DFT results

O5RuZn3 (Pmm2)
functional: r²SCAN
volumetric mass density: 6.14 g/cm3
energy above the lowest-energy combination of other phases: 28 meV per atom
cohesive energy per atom: 4.23 eV per atom
density of states at the Fermi energy: 0.13 per eV per atom

AlCa3Sb4Sc (Pnma)
functional: r2SCAN+rVV10
volumetric mass density: 4.39 g/cm3
energy above the lowest-energy combination of other phases: 48 meV per atom
cohesive energy per atom: 3.86 eV per atom

Bi3Sc3Si4 (P21/c)
functional: r2SCAN+rVV10
volumetric mass density: 6.36 g/cm3
energy above the lowest-energy combination of other phases: 68 meV per atom
cohesive energy per atom: 4.42 eV per atom
density of states at the Fermi energy: 0.41 per eV per atom

LiCo2Si (Fm-3m)
functional: r²SCAN
volumetric mass density: 6.42 g/cm3
energy above the lowest-energy combination of other phases: 8 meV per atom
cohesive energy per atom: 4.22 eV per atom
density of states at the Fermi energy: 0.34 per eV per atom

FeMg2O3 (P21/m)
functional: r2SCAN+U
volumetric mass density: 4.39 g/cm3
energy above the lowest-energy combination of other phases: 15 meV per atom

B3Ta5 (I4/mcm)
functional: r²SCAN
volumetric mass density: 14.76 g/cm3
energy above the lowest-energy combination of other phases: 96 meV per atom
cohesive energy per atom: 7.89 eV per atom
density of states at the Fermi energy: 0.36 per eV per atom

GePdS6Sb2 (C2/m)
functional: r2SCAN+rVV10
volumetric mass density: 4.34 g/cm3
energy above the lowest-energy combination of other phases: 31 meV per atom
cohesive energy per atom: 3.60 eV per atom

MoS2 (P63/mmc)
functional: r2SCAN+D4
volumetric mass density: 4.48 g/cm3
energy above the lowest-energy combination of other phases: 21 meV per atom
experimental value: density = 5.06 g/cm³ (molybdenite)

BrFeHO (C2/m)
functional: r2SCAN+U+rVV10
volumetric mass density: 4.31 g/cm3
energy above the lowest-energy combination of other phases: -45 meV per atom

MnTe2Ti (Pmmn)
functional: r2SCAN+rVV10
volumetric mass density: 6.32 g/cm3
energy above the lowest-energy combination of other phases: 46 meV per atom
cohesive energy per atom: 4.00 eV per atom
density of states at the Fermi energy: 0.33 per eV per atom

Ag3Bi2Cs3 (C2/m)
functional: r²SCAN
volumetric mass density: 5.69 g/cm3
cohesive energy per atom: 2.21 eV per atom

rock-salt TiN (Fm-3m), no spin
functional: r²SCAN
volumetric mass density: 5.42 g/cm3
cohesive energy per atom: 6.68 eV per atom
density of states at the Fermi energy: 0.407 per eV per atom
experimental value: TiN (cubic, Fm-3m): density = 5.4 g/cm³ (293 K); TiN (rock-salt, Fm-3m): cohesive energy = 6.7 eV per atom

C2In3 (P4/mmm)
functional: r²SCAN
volumetric mass density: 5.07 g/cm3
energy above the lowest-energy combination of other phases: 814 meV per atom
cohesive energy per atom: 3.67 eV per atom
density of states at the Fermi energy: 0.25 per eV per atom

Co3Ga2 (R-3m)
functional: r2SCAN+rVV10
volumetric mass density: 9.13 g/cm3
energy above the lowest-energy combination of other phases: 18 meV per atom
cohesive energy per atom: 4.36 eV per atom
density of states at the Fermi energy: 0.37 per eV per atom

AlO5SbSr2 (I4/mmm)
functional: r²SCAN
volumetric mass density: 4.74 g/cm3
energy above the lowest-energy combination of other phases: 163 meV per atom
cohesive energy per atom: 5.28 eV per atom

CuGe4Pt3 (Pm)
functional: r2SCAN+rVV10
volumetric mass density: 12.23 g/cm3
energy above the lowest-energy combination of other phases: 47 meV per atom
cohesive energy per atom: 5.17 eV per atom
density of states at the Fermi energy: 0.27 per eV per atom

La3Y2Si5 (C2/m)
functional: r²SCAN
volumetric mass density: 5.02 g/cm3
cohesive energy per atom: 5.13 eV per atom
density of states at the Fermi energy: 0.63 per eV per atom

Gd4O5 (P-3m1)
functional: r²SCAN
volumetric mass density: 8.24 g/cm3
energy above the lowest-energy combination of other phases: 35 meV per atom
cohesive energy per atom: 6.78 eV per atom
density of states at the Fermi energy: 0.04 per eV per atom

NbSn (Immm), spin-paired calculation
functional: r²SCAN
volumetric mass density: 8.58 g/cm3
cohesive energy per atom: 4.91 eV per atom
density of states at the Fermi energy: 0.602 per eV per atom

Ge4Mn3MoSm2 (Pm)
functional: r²SCAN
volumetric mass density: 7.35 g/cm3
energy above the lowest-energy combination of other phases: 214 meV per atom
density of states at the Fermi energy: 0.64 per eV per atom

BiF3Sc2 (P4mm)
functional: r2SCAN+rVV10
volumetric mass density: 4.91 g/cm3
energy above the lowest-energy combination of other phases: 96 meV per atom
cohesive energy per atom: 5.32 eV per atom
density of states at the Fermi energy: 0.01 per eV per atom

Ca3Si4 (P63/m)
functional: r²SCAN
volumetric mass density: 2.47 g/cm3
energy above the lowest-energy combination of other phases: -1 meV per atom
cohesive energy per atom: 4.09 eV per atom

Be2Mg2N2O (R-3m)
functional: r²SCAN
volumetric mass density: 3.26 g/cm3
energy above the lowest-energy combination of other phases: 3 meV per atom
cohesive energy per atom: 5.06 eV per atom

OTa (Pm-3m)
functional: r²SCAN
volumetric mass density: 13.17 g/cm3
energy above the lowest-energy combination of other phases: 23 meV per atom
cohesive energy per atom: 7.56 eV per atom
density of states at the Fermi energy: 0.27 per eV per atom

Be6NP3 (I-4m2)
functional: r²SCAN
volumetric mass density: 2.20 g/cm3
cohesive energy per atom: 4.20 eV per atom

AgCaTi5 (P21/m)
functional: r²SCAN
volumetric mass density: 4.68 g/cm3
energy above the lowest-energy combination of other phases: 109 meV per atom
cohesive energy per atom: 4.03 eV per atom
density of states at the Fermi energy: 0.78 per eV per atom

SrRu2S5 (P21)
functional: r²SCAN
volumetric mass density: 4.82 g/cm3
energy above the lowest-energy combination of other phases: 255 meV per atom
cohesive energy per atom: 4.53 eV per atom

LaCuO3 (R-3c)
functional: r²SCAN
volumetric mass density: 7.24 g/cm3
cohesive energy per atom: 5.54 eV per atom

WN2 (P63/mmc)
functional: r²SCAN
volumetric mass density: 12.33 g/cm3
energy above the lowest-energy combination of other phases: 107 meV per atom
cohesive energy per atom: 6.21 eV per atom
experimental value: WN2 (phase not stated): density = 7.7 g/cm³ (298 K)

GeTa5 (Cm)
functional: r²SCAN
volumetric mass density: 15.40 g/cm3
energy above the lowest-energy combination of other phases: 103 meV per atom
cohesive energy per atom: 7.40 eV per atom
density of states at the Fermi energy: 0.83 per eV per atom

Fe6O12U (R-3)
functional: r²SCAN
volumetric mass density: 6.24 g/cm3
energy above the lowest-energy combination of other phases: 99 meV per atom
cohesive energy per atom: 5.47 eV per atom

CoMoNiS4 (I-4)
functional: r2SCAN+rVV10
volumetric mass density: 5.16 g/cm3
energy above the lowest-energy combination of other phases: 42 meV per atom
cohesive energy per atom: 4.71 eV per atom
density of states at the Fermi energy: 0.25 per eV per atom